First-principles data

Crystal & System & Method & Remark & Mean bond distance between the tellurium atom and its first neighbours [Å] & Distance of Te from the ideal lattice position [Å] & Mean NN distance d$_{NN}$ of the replaced atom (undoped host) [Å] \\
\hline
Si$_{3}$Ge:Te (P-4m2, [Te] = 2.5×10²⁰ cm⁻³, 2.08% of Ge sites) & ordered alloy host, periodically repeated neutral impurities of -42m point symmetry, r2SCAN lattice of the dopant-free host & r2SCAN meta-GGA & not checked against measurements & 2.666 & 0.00 & 2.396 \\
silicon (space group Fd-3m) substitutionally doped with tellurium to 3.9×10²⁰ atoms/cm³ (0.781 atomic percent) & regular array of uncharged dopant atoms, r2SCAN-optimized cell of the undoped host, site point group -43m & r2SCAN meta-GGA & not checked against measurements & 2.647 & 0.00 & 2.357 \\
heavily tellurium-doped 3C-SiC (F-43m, doping concentration 1.8×10²¹ cm⁻³, 3.7% C-site substitution) & regular array of uncharged dopant atoms, r2SCAN-optimized cell of the undoped host, site point group -43m & r2SCAN meta-GGA & not checked against measurements & 2.338 & 0.00 & 1.887 \\